Calculated properties

compound	system	functional	remark	E_B(O 1s) + Φ(adsorbate-free surface) − E_B(O 1s of O bonded to 2 H in gas-phase H₂O) [eV]
bare Rh(111)	O atom (bonded to O, and to Rh of the surface) of intact adsorbed O2, coverage 1.01 per nm²	RPBE ΔSCF on r2SCAN+rVV10 geometries	not checked against measurements	-4.40